Simulation summary

## MgWC2 in R-3m, (01-12) surface
r2SCAN results
surface energy per unit area: 1.4 J/m²

## InO in #139
r2SCAN+rVV10 results
density: 6.03 g cm⁻³
E_compound − E_competing phases: 21 meV atom⁻¹
cohesion energy: 4.32 eV per atom

## Ge2N6Sr5 in #15
r2SCAN results
density: 4.88 g cm⁻³
E_compound − E_competing phases: -24 meV atom⁻¹
cohesion energy: 4.30 eV per atom

## CuHf2Re in #225
r2SCAN results
B0: 177 GPa

## Sn4Tl in #166
r2SCAN results
G: 14 GPa
Young modulus: 37 GPa

## As2Cd in #33
r2SCAN+rVV10 results
density: 5.37 g cm⁻³
E_compound − E_competing phases: 24 meV atom⁻¹
cohesion energy: 2.59 eV per atom
experiment: As2Cd (tetragonal, I4122): density 5.8 g/cm³

## CuNi4O5 in #2
r2SCAN+U+rVV10 results
calculated smallest direct band-gap energy Eg,dir: 1.72 eV

## CaPbSe3Sr in #107, temperature: 600, bands: hse06, carriers: electrons, doping: 19
strained cells' levels (r2SCAN, without spin-orbit coupling) results
deformation potential Ξ of the conduction band: 3.8 eV

## Nb3O8V3 in #11
r2SCANh results
largest atomic magnetic moment: 2.19 μ_B
spontaneous magnetization: 0.00 T
magnetic energy difference ΔE = E_other − EFM (lowest-energy other order): -95 meV per magnetic atom

## 1T-GeS2, carriers: electrons
PBEsol, with HSE06's band energies results
percentage of n-type resistivity due to acoustic-phonon scattering, rounded to the nearest 5%: 15 %
electron density-of-states effective mass (HSE06): 1.39 m_0

## CMo2Tc2 in #166
r2SCAN results
formation energy from the elements: 0.1 eV per atom

## Ba11FH24KO3OsRu3 in #6
Meep, on r2SCAN with the gap of HSE06 results
wire-grid polarizer extinction ratio at 193 nm: 43.8 dB
transmission of the wire grid at 193 nm: 27 %

## Cu2GaP3S3Si2Zn in #144
r2SCAN+rVV10 results
E_compound − E_competing phases: 16 meV atom⁻¹
cohesion energy: 4.07 eV per atom

## MoTa in #65
r2SCAN results
G: 94 GPa
Young modulus: 250 GPa

## CoLiSiTi in #216, temperature: 300
Boltzmann equation in r2SCAN results
orientation-averaged phonon thermal conductivity at 300 K from r²SCAN Boltzmann transport calculations: 32.65 W/(m·K)
minimum principal component of κph(300 K) from the BTE at the r²SCAN level: 32.65 W/(m·K)
κph anisotropy ratio (max/min, 300 K, r2SCAN-BTE): 1.00
mean ratio of phonon line width to phonon frequency at 300 K (DFT-BTE, r2SCAN): 0.40 %
fractional contribution of intermode tunnelling to κph at T = 300 K from the phonon Boltzmann equation in r2SCAN: 0.00 %

## CaGe2Se4Sn in #115
HSE06 with spin-orbit coupling results
Eg (HSE06+SOC): 0.11 eV
E_inv (HSE06, negative for inverted bands): 0.11 eV
HSE06 topological band gap: 0.00 eV

## Hf3OS5 in #11, carriers: electrons
HSE06 results
effective mass m* of electrons along the axis of smallest mass from the HSE06 hybrid functional: 0.28 m_0
me* (HSE06, heaviest direction): 6.72 m_0
assured HSE06 electron DOS effective mass: 1.81 m_0
n-type Fermi surface complexity factor Nv*K* from HSE06: 3.8
assured electron complexity factor (HSE06): 3.1
HSE06 minimum direct CB1–CB2 splitting near the CBM: 0.00 eV

## KNaLi2Mg2Si2S8 in P-4, (201) surface
r2SCAN+rVV10 results
remark: perhaps lowered by a distortion
surface energy per unit area: 0.6 J/m²

## VW3 in #225
r2SCAN results
B0: 292 GPa

## orthorhombic perovskite CaHfO3, gap: G0W0, wavelength: 589, thickness: 500
r2SCAN with independent particles and G0W0's gap, at 589 nm results
index of refraction at λ = 589 nm (if hν is below the direct bandgap): 1.93
Δn at 589 nm (for hν < direct Eg): 0.015

## Mg2NSn in #194
r2SCAN results
mean atomic volume: 17 A^3/atom

## B11Be5FLa4O27 in #1
r2SCAN+rVV10 results
formation energy from the elements: -3.1 eV per atom

## chalcopyrite CuGaS2
r2SCAN results
r2SCAN-BTE phonon thermal conductivity at 300 K, maximised over all directions: 12.04 W/(m·K)
increase in κL from natural abundance to isotopically pure at 300 K in r2SCAN: 0.6 %

## Sn2Ge3SiO12 in Cmm2
r2SCAN with the gap of HSE06, with independent particles results
largest principal value of the long-wavelength refractive index n∞: 1.95
effective single-oscillator energy: 11.4 eV

## CsO6SbSc2 in #148
DD-RSH-CAM with spin-orbit coupling results
calculated Eg: 7.5 eV

## Ag3GeS4(001) in #121
r2SCAN+rVV10 results
surface energy per unit area: 0.5 J/m²

## AgLaMgO6Te in #4
r2SCAN results
density: 6.71 g cm⁻³
cohesion energy: 4.89 eV per atom

## BiC2O6Tl in #4
rev-vdW-DF2 results
net magnetic moment μ: 0.0 μB per atom

## LiAlC in F-43m, temperature: 300, carriers: electrons, doping: 19
AMSET in r2SCAN results
n-type carrier mobility at 300 K computed with AMSET: 1004 cm²/Vs
S (AMSET, ne = 10¹⁹ cm⁻³, T = 300 K): -219 μV K⁻¹
(S²σ)_max (n-type, T = 300 K, AMSET): 27.7 μW/(cm K²)

## Ga4O8Sn in #12, temperature: 300
r2SCAN results
κL,c(300 K) from DFT (r2SCAN) + phonon BTE: 11.71 W/(m·K)

## Sn3Ti5(0001) in #193
r2SCAN results
surface energy per unit area: 1.5 J/m²

## Cu3Nb2O8 in #2
r2SCAN+U with the gap of HSE06, with independent particles results
k_film(193 nm): 1.23
193 nm refractive index (RI) of the film: 2.62